DFT results

MoO4Pb2 (P2_1/c), temperature: 300, mass of: Pb, mass: 69.0; Boltzmann equation in r2SCAN+U, with Pb's mass set to 69 (remark: without scattering by spins); lattice thermal conductivity along b at 300 K by the Boltzmann equation in r2SCAN+U, with one element's mass changed: 2.99 W/(m K); lattice thermal conductivity along c at 300 K by the Boltzmann equation in r2SCAN+U, with one element's mass changed: 2.98 W/(m K)
Mg3NiO4 (Pm-3m), temperature: 300, grain: 20, mass of: Mg, mass: 61.0; Boltzmann equation in r2SCAN+U, with Mg's mass set to 61 (remark: without scattering by spins); lattice thermal conductivity along b at 300 K by the Boltzmann equation in r2SCAN+U, with one element's mass changed: 33.64 W/(m K); lattice thermal conductivity along c at 300 K by the Boltzmann equation in r2SCAN+U, with one element's mass changed: 33.64 W/(m K); mean lattice thermal conductivity in grains of 20 nm at 300 K by the Boltzmann equation in r2SCAN+U, with one element's mass changed: 7.80 W/(m K)
CsNiO2 (C2/m), temperature: 300, mass of: Cs, mass: 23.0; Boltzmann equation in r2SCAN+U, with Cs's mass set to 23 (remark: without scattering by spins); lattice thermal conductivity along b at 300 K by the Boltzmann equation in r2SCAN+U, with one element's mass changed: 1.11 W/(m K); lattice thermal conductivity along c at 300 K by the Boltzmann equation in r2SCAN+U, with one element's mass changed: 10.05 W/(m K)
NiO3Sn (R3c), temperature: 300, mass of: Sn, mass: 195.1; Boltzmann equation in r2SCAN+U, with Sn's mass set to 195.1 (remark: without scattering by spins); lattice thermal conductivity along b at 300 K by the Boltzmann equation in r2SCAN+U, with one element's mass changed: 18.35 W/(m K); lattice thermal conductivity along c at 300 K by the Boltzmann equation in r2SCAN+U, with one element's mass changed: 22.14 W/(m K)